PBEsol on HSE06 geometries predicts that a C dangling bond (backed by three C, a C on a Si site of the top layer) with N in place of the C (charge +1; spin moment 1 μB; 1.1 Å into the 4H-SiC from the interface at the Si face (0001) of 4H-SiC; nearest its centre are N at 0.0 Å, C at 1.5 Å and C at 1.5 Å) in a stack of SiO2 on the polar faces of 4H-SiC (model 4) (remark: atoms' shifts narrowly missed their lab check; one small model of the interface) has a defect-induced initial-state C 1s binding-energy shift averaged over 3 atoms 1.5 Å from the defect center of 1.64 eV, a defect-induced initial-state Si 2p binding-energy shift averaged over 3 atoms 2.8 Å from the defect center of 0.64 eV, a C 1s ΔBE due to the defect (initial state, single atom, r = 2.8 Å from the defect centre) of 0.58 eV, a defect-induced initial-state Si 2p binding-energy shift averaged over 4 atoms 3.0 Å from the defect center of 0.62 eV, a defect-induced initial-state Si 2p binding-energy shift averaged over 2 atoms 3.1 Å from the defect center of 0.60 eV and a defect-induced initial-state O 1s binding-energy shift averaged over 3 atoms 3.6 Å from the defect center of 0.44 eV.